DFT results

| crystal | case | theory | smallest bond length d(C–H) [Å] | largest bonded C–H distance [Å] | C-N bond distance [Å] | perpendicular height above the outermost heavy atom of the adsorbate-free substrate [Å] |
|---|---|---|---|---|---|---|
| β-Si$_{3}$N$_{4}$(0001) surface with 6.0 NH$_{2}$ and 6.0 NH groups per nm² | C atom (in a molecule with no bond to the surface; bonded to 3 H and N; one of 4 alike) of intact adsorbed Hf(NEtMe)4, surface concentration Γ = 0.67 nm⁻² | r²SCAN+rVV10 | 1.09 | 1.10 | 1.45 | 2.3 |